Cu2WO4 (space group P-1) was studied in DFT (r2SCAN), where its 24 component of the elastic stiffness tensor in Voigt notation equals -14.5 GPa, its 25 component of the elastic stiffness tensor in Voigt notation equals -15.0 GPa, its 26 component of the elastic stiffness tensor in Voigt notation equals -12.9 GPa, its 34 component of the elastic stiffness tensor in Voigt notation equals -12.2 GPa, its 35 component of the elastic stiffness tensor in Voigt notation equals 1.2 GPa and its 36 component of the elastic stiffness tensor in Voigt notation equals -5.4 GPa. Within DFT (r2SCAN), CaMgAu$_{2}$ (space group P4/mmm, tetragonal) is found to have a 11 component of the elastic stiffness tensor in Voigt notation of 88.2 GPa, a 12 component of the elastic stiffness tensor in Voigt notation of 58.9 GPa, a 13 component of the elastic stiffness tensor in Voigt notation of 56.2 GPa, a 33 component of the elastic stiffness tensor in Voigt notation of 116 GPa, a 44 component of the elastic stiffness tensor in Voigt notation of 28.5 GPa and a 66 component of the elastic stiffness tensor in Voigt notation of 41.7 GPa. delta′-LiAl$_{3}$ was studied in DFT (r2SCAN), where its 11 component of the elastic stiffness tensor in Voigt notation equals 147 GPa, its 12 component of the elastic stiffness tensor in Voigt notation equals 31.5 GPa and its 44 component of the elastic stiffness tensor in Voigt notation equals 45.6 GPa. Mn$_{3}$Nb(PO$_{4}$)$_{4}$ (space group P1, triclinic) was studied in r2SCAN+U, where its 24 component of the elastic stiffness tensor in Voigt notation equals -1.1 GPa, its 25 component of the elastic stiffness tensor in Voigt notation equals -2.5 GPa, its 26 component of the elastic stiffness tensor in Voigt notation equals 0.8 GPa, its 34 component of the elastic stiffness tensor in Voigt notation equals -2.7 GPa, its 35 component of the elastic stiffness tensor in Voigt notation equals 15.2 GPa and its 36 component of the elastic stiffness tensor in Voigt notation equals -0.5 GPa. Within DFT (r2SCAN), Er$_{4}$Ir$_{7}$Ge$_{6}$ (space group Im$\bar{3}$m, cubic) is found to have a 11 component of the elastic stiffness tensor in Voigt notation of 312 GPa, a 12 component of the elastic stiffness tensor in Voigt notation of 113 GPa and a 44 component of the elastic stiffness tensor in Voigt notation of 115 GPa. Within r2SCAN+rVV10, AuCN (space group P6mm, hexagonal) is found to have a 11 component of the elastic stiffness tensor in Voigt notation of 34.9 GPa, a 12 component of the elastic stiffness tensor in Voigt notation of 14.7 GPa, a 13 component of the elastic stiffness tensor in Voigt notation of 15.3 GPa, a 33 component of the elastic stiffness tensor in Voigt notation of 773 GPa and a 44 component of the elastic stiffness tensor in Voigt notation of 1.9 GPa. Within DFT (r2SCAN), VIr8 (space group I4/mmm) is found to have a 11 component of the elastic stiffness tensor in Voigt notation of 680 GPa, a 12 component of the elastic stiffness tensor in Voigt notation of 150 GPa, a 13 component of the elastic stiffness tensor in Voigt notation of 255 GPa, a 33 component of the elastic stiffness tensor in Voigt notation of 584 GPa, a 44 component of the elastic stiffness tensor in Voigt notation of 272 GPa and a 66 component of the elastic stiffness tensor in Voigt notation of 181 GPa. BiCr$_{2}$TiO$_{8}$ (space group Cmmm, orthorhombic) was studied in r2SCAN+U, where its 44 component of the elastic stiffness tensor in Voigt notation equals 117 GPa, its 55 component of the elastic stiffness tensor in Voigt notation equals 86.9 GPa and its 66 component of the elastic stiffness tensor in Voigt notation equals 38.1 GPa. Y10RhCd3 (space group P63/mmc) was studied in DFT (r2SCAN), where its 11 component of the elastic stiffness tensor in Voigt notation equals 80.2 GPa, its 12 component of the elastic stiffness tensor in Voigt notation equals 41.6 GPa, its 13 component of the elastic stiffness tensor in Voigt notation equals 34.6 GPa, its 33 component of the elastic stiffness tensor in Voigt notation equals 100 GPa and its 44 component of the elastic stiffness tensor in Voigt notation equals 30.8 GPa. Within DFT (r2SCAN), La$_{5}$Sc$_{4}$Au$_{4}$ (space group I4/m, tetragonal) is found to have a 16 component of the elastic stiffness tensor in Voigt notation of 0.5 GPa. Within DFT (r2SCAN), SrPdF$_{6}$ (space group R$\bar{3}$m, rhombohedral) is found to have a 11 component of the elastic stiffness tensor in Voigt notation of 85.0 GPa, a 12 component of the elastic stiffness tensor in Voigt notation of 54.5 GPa, a 13 component of the elastic stiffness tensor in Voigt notation of 42.2 GPa, a 33 component of the elastic stiffness tensor in Voigt notation of 152 GPa, a 44 component of the elastic stiffness tensor in Voigt notation of 30.5 GPa and a 14 component of the elastic stiffness tensor in Voigt notation of -1.1 GPa. Within DFT (r2SCAN), Ti$_{5}$VCo$_{6}$ (space group Immm, orthorhombic) is found to have a 44 component of the elastic stiffness tensor in Voigt notation of 93.7 GPa, a 55 component of the elastic stiffness tensor in Voigt notation of 82.6 GPa and a 66 component of the elastic stiffness tensor in Voigt notation of 91.0 GPa. Zr$_{3}$NbCo$_{8}$ (space group R3m, rhombohedral) was studied in DFT (r2SCAN), where its 11 component of the elastic stiffness tensor in Voigt notation equals 287 GPa, its 12 component of the elastic stiffness tensor in Voigt notation equals 128 GPa, its 13 component of the elastic stiffness tensor in Voigt notation equals 110 GPa, its 33 component of the elastic stiffness tensor in Voigt notation equals 305 GPa, its 44 component of the elastic stiffness tensor in Voigt notation equals 69.9 GPa and its 14 component of the elastic stiffness tensor in Voigt notation equals -21.3 GPa. Ti5As2S (space group Pbam) was studied in DFT (r2SCAN), where its 44 component of the elastic stiffness tensor in Voigt notation equals 109 GPa, its 55 component of the elastic stiffness tensor in Voigt notation equals 108 GPa and its 66 component of the elastic stiffness tensor in Voigt notation equals 66.6 GPa. Mg$_{2}$In$_{3}$Bi$_{4}$ (space group C2/m, monoclinic) was studied in r2SCAN+rVV10 (remark: elastically unstable), where its 46 component of the elastic stiffness tensor in Voigt notation equals 5.6 GPa. Cu$_{6}$NbVSe$_{8}$ (space group P$\bar{4}$2m, tetragonal) was studied in DFT (r2SCAN), where its 11 component of the elastic stiffness tensor in Voigt notation equals 81.1 GPa, its 12 component of the elastic stiffness tensor in Voigt notation equals 18.0 GPa, its 13 component of the elastic stiffness tensor in Voigt notation equals 17.9 GPa, its 33 component of the elastic stiffness tensor in Voigt notation equals 80.9 GPa, its 44 component of the elastic stiffness tensor in Voigt notation equals 20.3 GPa and its 66 component of the elastic stiffness tensor in Voigt notation equals 20.5 GPa. Within DFT (r2SCAN), Ca$_{2}$RhTaO$_{6}$ (space group P2$_{1}$/c, monoclinic) is found to have a 11 component of the elastic stiffness tensor in Voigt notation of 283 GPa, a 12 component of the elastic stiffness tensor in Voigt notation of 173 GPa, a 13 component of the elastic stiffness tensor in Voigt notation of 97.5 GPa, a 22 component of the elastic stiffness tensor in Voigt notation of 309 GPa, a 23 component of the elastic stiffness tensor in Voigt notation of 97.4 GPa and a 33 component of the elastic stiffness tensor in Voigt notation of 366 GPa. Within DFT (r2SCAN), AuAl$_{7}$ (space group Fm$\bar{3}$m, cubic) is found to have a 11 component of the elastic stiffness tensor in Voigt notation of 170 GPa, a 12 component of the elastic stiffness tensor in Voigt notation of 70.5 GPa and a 44 component of the elastic stiffness tensor in Voigt notation of 54.9 GPa. C14H18CuN4O14 (space group P-1) was studied in r2SCAN+rVV10, where its 11 component of the elastic stiffness tensor in Voigt notation equals 23.5 GPa, its 12 component of the elastic stiffness tensor in Voigt notation equals 13.1 GPa, its 13 component of the elastic stiffness tensor in Voigt notation equals 17.7 GPa, its 22 component of the elastic stiffness tensor in Voigt notation equals 15.0 GPa, its 23 component of the elastic stiffness tensor in Voigt notation equals 19.3 GPa and its 33 component of the elastic stiffness tensor in Voigt notation equals 62.6 GPa. Within r2SCAN+U, BaCuFeF$_{7}$ (space group C2, monoclinic) is found to have a 44 component of the elastic stiffness tensor in Voigt notation of 23.9 GPa, a 55 component of the elastic stiffness tensor in Voigt notation of 31.6 GPa, a 66 component of the elastic stiffness tensor in Voigt notation of 23.9 GPa, a 15 component of the elastic stiffness tensor in Voigt notation of 2.9 GPa, a 25 component of the elastic stiffness tensor in Voigt notation of -1.4 GPa and a 35 component of the elastic stiffness tensor in Voigt notation of 6.0 GPa. Within DFT (r2SCAN), Mn$_{4}$As$_{3}$ (space group C2/m, monoclinic) is found to have a 46 component of the elastic stiffness tensor in Voigt notation of -0.5 GPa. La2NiRhZn4 (space group Amm2) was studied in DFT (r2SCAN), where its 11 component of the elastic stiffness tensor in Voigt notation equals 99.8 GPa, its 12 component of the elastic stiffness tensor in Voigt notation equals 95.3 GPa, its 13 component of the elastic stiffness tensor in Voigt notation equals 51.8 GPa, its 22 component of the elastic stiffness tensor in Voigt notation equals 120 GPa, its 23 component of the elastic stiffness tensor in Voigt notation equals 54.9 GPa and its 33 component of the elastic stiffness tensor in Voigt notation equals 110 GPa. C$_{12}$H$_{9}$Br$_{2}$NO$_{2}$S (space group P$\bar{1}$, triclinic) was studied in r2SCAN+rVV10, where its 11 component of the elastic stiffness tensor in Voigt notation equals 19.6 GPa, its 12 component of the elastic stiffness tensor in Voigt notation equals 6.2 GPa, its 13 component of the elastic stiffness tensor in Voigt notation equals 4.8 GPa, its 22 component of the elastic stiffness tensor in Voigt notation equals 21.4 GPa, its 23 component of the elastic stiffness tensor in Voigt notation equals 8.4 GPa and its 33 component of the elastic stiffness tensor in Voigt notation equals 23.3 GPa. Sm$_{3}$Si$_{2}$O$_{6}$Cl$_{5}$ (space group C2/m, monoclinic) was studied in DFT (r2SCAN), where its 11 component of the elastic stiffness tensor in Voigt notation equals 130 GPa, its 12 component of the elastic stiffness tensor in Voigt notation equals 20.9 GPa, its 13 component of the elastic stiffness tensor in Voigt notation equals 49.4 GPa, its 22 component of the elastic stiffness tensor in Voigt notation equals 92.6 GPa, its 23 component of the elastic stiffness tensor in Voigt notation equals 5.3 GPa and its 33 component of the elastic stiffness tensor in Voigt notation equals 112 GPa.